First-principles data

amorphous oxide with a metal composition of In:Ga:Zn = 2:3:1, Ga atom (bonded to 4 O; to 5 O without the defect; 2.35 Å from the defect) at an O vacancy holding two H (charge +2; as one H on metal and a hydroxyl; the missing O was bonded to 2 In and 2 Ga; nearest metals Ga at 1.9 Å, Ga at 2.4 Å, In at 2.5 Å, In at 3.0 Å and In at 3.4 Å); HSE06 on r²SCAN geometries (remark: such values missed their lab check; a learned potential made the glass); ⁷¹Ga C_Q: 13.6 MHz
amorphous Ga-Zn oxide (Ga:Zn = 5:1), Ga atom (bonded to 5 O; 2.57 Å from the defect) at interstitial H (charge +1; as a hydroxyl; nearest metals Ga at 2.4 Å, Ga at 2.4 Å, Ga at 2.6 Å, Zn at 2.7 Å and Zn at 3.1 Å); LAK on r²SCAN geometries (remark: such values missed their lab check; a learned potential made the glass); ⁷¹Ga C_Q: 24.6 MHz
amorphous In-Ga-Zn oxide (In:Ga:Zn = 3:1:2), Ga atom (bonded to 5 O; 3.53 Å from the defect) at interstitial H (charge -1; as a hydroxyl; nearest metals Ga at 2.3 Å, Zn at 2.5 Å, In at 2.6 Å, In at 2.8 Å and Zn at 2.8 Å); LAK on r²SCAN geometries (remark: such values missed their lab check; a learned potential made the glass; it may ionize in a larger cell; metals trap two of the electrons, and in HSE06 such forms are almost never as stable as charge +1; the sign means little, as η is near 1); ⁷¹Ga C_Q: -9.8 MHz
amorphous oxide of In and Ga in the atomic ratio 1:5, Ga atom (bonded to 5 O; 3.10 Å from the defect) at interstitial H (charge -1; as H on metal; nearest metals Ga at 1.5 Å, Ga at 2.7 Å, Ga at 2.8 Å, Ga at 2.9 Å and Ga at 3.1 Å); HSE06 on r²SCAN geometries (remark: such values missed their lab check; a learned potential made the glass; usually not the lowest form at this charge; the sign means little, as η is near 1); ⁷¹Ga C_Q: 18.8 MHz
amorphous oxide with a metal composition of In:Ga:Zn = 1:4:1, Ga atom (bonded to 5 O at 1.85 to 2.00 Å), quenched structure 4, no defects; r²SCAN with semicore states (remark: such values missed their lab check; a learned potential made the glass); ⁷¹Ga C_Q: -8.3 MHz
amorphous oxide of In and Ga in the atomic ratio 1:2, Ga atom (bonded to 4 O; 3.89 Å from the defect) at an O vacancy (charge 0; the missing O was bonded to 1 In and 2 Ga; nearest metals Ga at 1.6 Å, In at 1.7 Å, Ga at 1.9 Å, Ga at 3.0 Å and Ga at 3.4 Å); HSE06 on r²SCAN geometries (remark: such values missed their lab check; a learned potential made the glass; the sign means little, as η is near 1); ⁷¹Ga C_Q: -16.2 MHz
amorphous form of Ga2O3, Ga atom (bonded to 5 O; 3.96 Å from the defect) at an O vacancy (charge 0; the missing O was bonded to 3 Ga; nearest metals Ga at 1.7 Å, Ga at 1.7 Å, Ga at 2.1 Å, Ga at 3.1 Å and Ga at 3.2 Å); DFT (r2SCAN) (remark: such values missed their lab check; a learned potential made the glass); ⁷¹Ga C_Q: 23.5 MHz; EFG asymmetry parameter η: 0.79
amorphous In-Ga-Zn oxide (In:Ga:Zn = 3:2:1), Ga atom (bonded to 5 O; 3.77 Å from the defect) at interstitial H (charge -1; as H on metal; nearest metals Zn at 1.7 Å, Zn at 1.8 Å, Ga at 3.1 Å, Zn at 3.1 Å and Ga at 3.2 Å); DFT (r2SCAN) (remark: such values missed their lab check; a learned potential made the glass; usually not the lowest form at this charge); ⁷¹Ga C_Q: 9.5 MHz; EFG asymmetry parameter η: 0.56
amorphous In-Ga-Zn oxide (In:Ga:Zn = 1:2:1), Ga atom (bonded to 5 O; to 4 O without the defect; 3.84 Å from the defect) at an O vacancy with one H 3.5 Å away (charge -1; as H on metal; the missing O was bonded to 1 In and 2 Ga; the metals nearest to the vacant site are In at 1.5 Å, Ga at 1.7 Å, In at 2.6 Å, Ga at 2.9 Å and Ga at 3.2 Å); DFT (r2SCAN) (remark: such values missed their lab check; a learned potential made the glass; metals trap two of the electrons, and in HSE06 such forms are almost never as stable as charge +1; the sign means little, as η is near 1); ⁷¹Ga C_Q: -11.4 MHz; EFG asymmetry parameter η: 1
amorphous oxide of Ga and Zn in the atomic ratio 1:1, Ga atom (bonded to 4 O; 3.12 Å from the defect) at an O vacancy holding one H (charge +1; as H on metal; the missing O was bonded to 1 Ga and 3 Zn; nearest metals Zn at 2.0 Å, Zn at 2.0 Å, Ga at 2.1 Å, Zn at 2.1 Å and Ga at 3.2 Å); HSE06 on r²SCAN geometries (remark: such values missed their lab check; a learned potential made the glass); ⁷¹Ga C_Q: 19.7 MHz
amorphous oxide with a metal composition of In:Ga:Zn = 1:3:2, Ga atom (bonded to 4 O; 2.93 Å from the defect) at interstitial H (charge -1; as H on metal; nearest metals Zn at 1.8 Å, In at 2.0 Å, Zn at 2.6 Å, Ga at 2.8 Å and Ga at 2.9 Å); HSE06 on r²SCAN geometries (remark: such values missed their lab check; a learned potential made the glass; usually not the lowest form at this charge); ⁷¹Ga C_Q: 12.2 MHz
amorphous oxide of Ga and Zn in the atomic ratio 2:1, Ga atom (bonded to 5 O; to 4 O without the defect; 3.75 Å from the defect) at an O vacancy (charge +2; the missing O was bonded to 2 Ga and 1 Zn; nearest metals Ga at 1.8 Å, Zn at 2.3 Å, Ga at 2.4 Å, Ga at 3.1 Å and Ga at 3.1 Å); HSE06 on r²SCAN geometries (remark: such values missed their lab check; a learned potential made the glass); ⁷¹Ga C_Q: 10.3 MHz
amorphous oxide of Ga and Zn in the atomic ratio 1:5, Ga atom (bonded to 4 O; 2.95 Å from the defect) at interstitial H (charge -1; as H on metal; nearest metals Zn at 1.6 Å, Zn at 1.7 Å, Zn at 2.5 Å, Zn at 3.0 Å and Ga at 3.0 Å); HSE06 on r²SCAN geometries (remark: such values missed their lab check; a learned potential made the glass; usually not the lowest form at this charge; includes a lasting rearrangement of the glass); ⁷¹Ga C_Q: 10.6 MHz
underdense amorphous InGaZnO4 of density 5.53 g/cm³, Ga atom (bonded to 4 O; 3.83 Å from the defect) at an O vacancy holding one H (charge -1; as H on metal; the missing O was bonded to 1 Ga and 2 Zn; nearest metals Zn at 1.2 Å, Zn at 1.8 Å, Ga at 1.9 Å, Zn at 3.3 Å and Ga at 3.8 Å); HSE06 on r²SCAN geometries (remark: such values missed their lab check; a learned potential made the glass; it may ionize in a larger cell; metals trap two of the electrons, and in HSE06 such forms are almost never as stable as charge +1); ⁷¹Ga C_Q: -11.0 MHz
amorphous In-Ga oxide (In:Ga = 2:1), Ga atom (bonded to 4 O; 3.98 Å from the defect) at an O vacancy (charge +2; the missing O was bonded to 4 In; nearest metals In at 2.3 Å, In at 2.3 Å, In at 2.5 Å, In at 2.7 Å and Ga at 3.8 Å); DFT (r2SCAN) (remark: such values missed their lab check; a learned potential made the glass); ⁷¹Ga C_Q: -15.5 MHz; EFG asymmetry parameter η: 0.62